Computed values

clean TiN(100), reaction [C2H5S]* + Ru(tmm)(CO)3 → [C2H5S]Ru(tmm)(CO)2* + CO (Ru(tmm)(CO)3 = tricarbonyl(trimethylenemethane)ruthenium) at a full inhibitor layer of diethyl sulfide (bound by Et2S → C2H5S* + C2H5*; 2.2 per nm²), 1.78 nm² supercell by r2SCAN+rVV10 (remark: an unconfirmed saddle) => q$_{Bader}$ of the reacting S atom at the transition state -0.50 e, q$_{Bader}$ of the reacting Ru atom at the transition state 0.88 e, q$_{Bader}$ of the reacting C atom at the transition state 1.03 e
bare W(110), reaction [C6H5N]H* + AlMe2(OiPr) → [C6H5N]AlMe(OiPr)* + CH4 (AlMe2(OiPr) = isopropoxodimethylaluminium) at a full inhibitor layer of aniline (bound by aniline → C6H6N* + ½ H2; 2.7 per nm²), 1.48 nm² cell by r2SCAN+rVV10 => q$_{Bader}$ of the reacting N atom at the transition state -1.48 e, q$_{Bader}$ of the reacting H atom at the transition state 0.31 e, q$_{Bader}$ of the reacting Al atom at the transition state 2.47 e, q$_{Bader}$ of the reacting C atom at the transition state -0.56 e
clean copper (111) surface, reaction Ru(tmm)(CO)3 → Ru(tmm)(CO)2* + CO* (Ru(tmm)(CO)3 = tricarbonyl(trimethylenemethane)ruthenium) at a full inhibitor layer of benzotriazole (bound by benzotriazole → C6H4N3* + ½ H2; 4.7 per nm²), A = 1.48 nm², P = 10 Pa by transition-state theory on optB88-vdW//r2SCAN+rVV10 (remark: not checked against measurements; a surface atom is drawn up, over an unknown barrier; from a constrained structure, not a true saddle; with estimated vibrations) => log10(k/s⁻¹) from the adsorbed state at 250 °C -13.6, log10 of the reactive sticking coefficient at 250 °C -26.9
clean ruthenium (0001) surface, H2 adsorbed on a full inhibitor layer of butanoic acid (bound by nPrCOOH → C4H7O2* + ½ H2; 6.3 per nm²), 1.57 nm² supercell by r2SCAN+rVV10 => supercell dipole moment change due to adsorption, positive when the positive end points to the vacuum 0.02 e Å, work function change upon adsorption -0.03 eV, zero-point correction to the adsorption energy, ΔE$_{ZPE}$ 0.16 eV, ΔS$_{ads}$ (harmonic, 250 °C, 1 bar) -123 J/(mol K)
amorphous Al$_{2}$O$_{3}$ with 7.2 OH/nm², MoO2Cl2 adsorbed on a full inhibitor layer of octylphosphonic acid (bound by OctPO3H2 → OctPO3H2*; 4.5 per nm²), A = 1.11 nm², P = 10 Pa by transition-state theory on r2SCAN+rVV10 (remark: not checked against measurements; one patch of a glass that a learned potential made; the reference layer relaxed to a lower form; the slab has a lower form; with estimated vibrations) => log10 of the equilibrium fractional coverage by the intact molecule at 400 °C, ignoring reactions -10.1
bare NiAl(110), reaction C4H9S* → C4H9* + S* at a full inhibitor layer of butanethiol (bound by BuSH → C4H9S* + ½ H2; 6.5 per nm²), 0.92 nm² cell by transition-state theory on rev-vdW-DF2//r2SCAN+rVV10 (remark: r2SCAN+rVV10 missed its lab check on layers' densities and losses; the products may lie far above their lowest places; with estimated vibrations) => log10(k$_{rev}$/s⁻¹) at 250 °C 9.6
α-cristobalite SiO$_{2}$(101) with a surface NH$_{2}$ density of 4.9 nm⁻², reaction N-H* + MoOCl4 → N-MoOCl3* + HCl, 1.63 nm² supercell by r2SCAN+rVV10 (remark: not checked against measurements; the slab has a lower form; the surface is metastable, as it has a lower form) => ΔE, separated reactants → separated products -0.35 eV
clean C54-TiSi$_{2}$(001), MoCl5 adsorbed on a full inhibitor layer of bis(dimethylamino)dimethylsilane (bound by SiMe2(NMe2)2 → SiC4H12N* + C2H6N*; 1.3 per nm²), less one molecule per cell,, 1.57 nm² supercell by transition-state theory on rev-vdW-DF2//r2SCAN+rVV10 (remark: not checked against measurements; its electronic state is in doubt; the slab has a lower form; with estimated vibrations) => Arrhenius activation energy for molecular desorption (400 °C) 7.22 eV, log10[k$_{des}$,mol (s⁻¹)] at 250 °C -50.2, log10[k$_{des}$,mol (s⁻¹)] at 400 °C -34.7, log10[k$_{des}$,mol (s⁻¹)] at 550 °C -24.9
(0001) facet of hexagonal La$_{2}$O$_{3}$ bearing 10.0 hydroxyl (OH) groups per square nanometer, MoO2Cl2 adsorbed, 1.20 nm² supercell by r2SCAN+rVV10 (remark: includes a surface proton's move; the slab has a lower form; the surface has many forms, and lower ones may exist) => closest approach of the molecule's Mo to any surface O atom 1.86 Å, closest approach of the molecule's O to any surface La atom 2.70 Å, closest approach of the molecule's Cl to any surface La atom 3.11 Å, maximum Mo-Cl bond strain in the molecule on adsorption 19 %, net Bader charge on the adsorbed molecule -0.50 e
clean tantalum (110) versus OH-terminated amorphous SiO$_{2}$ (4.1 OH/nm²), initial uptake of tricarbonyl(trimethylenemethane)ruthenium with no inhibitor, precursor pressure of 10 Pa by transition-state theory on r2SCAN+rVV10 (no better than guessing on published processes) (remark: this method missed its lab check on sticking probabilities; first steps on ideal surfaces, not a film's selectivity; one patch of a glass that a learned potential made; the reference surface relaxed to a lower form; the slab has a lower form; this approach missed its lab check on selectivity; uptake on Ta(110) may be too high) => base-10 logarithm of the uptake rate on Ta(110) relative to SiO$_{2}$ at 150 °C 7.6
a-HfO$_{2}$ (6.7 OH/nm²) bearing O-MoO$_{2}$Br* from O-H* + MoO$_{2}$Br$_{2}$ → O-MoO$_{2}$Br* + HBr, reaction MoO2Br* + H2 → MoHOBr(OH)*, A = 1.19 nm², P = 10 Pa by transition-state theory on HSE06-D3(BJ)//r2SCAN+rVV10 (remark: not checked against measurements; one patch of a glass that a learned potential made; the product can fall back, so it assumes a further step that takes 1 s; with estimated vibrations) => log10 of the site-normalized net reaction rate in s⁻¹ at 150 °C, with competing channels neglected -17.8, log10 of the site-normalized net reaction rate in s⁻¹ at 250 °C, with competing channels neglected -16.6, log10 of the site-normalized net reaction rate in s⁻¹ at 350 °C, with competing channels neglected -15.9, log10 of the site-normalized net reaction rate in s⁻¹ at 450 °C, with competing channels neglected -15.4
Si0.5Ge0.5(100)-(2×1), with one H on each dimer atom, reaction Si-H* + PH2(tBu) → Si-PH(tBu)* + H2 (PH2(tBu) = (tert-butyl)phosphine), 1.22 nm² cell by HSE06-D3(BJ)//r2SCAN+rVV10 (remark: not checked against measurements; one random arrangement of the alloy; the gaseous product is hardly bound there) => reaction energy to the adsorbed products, relative to the separated reactants -0.24 eV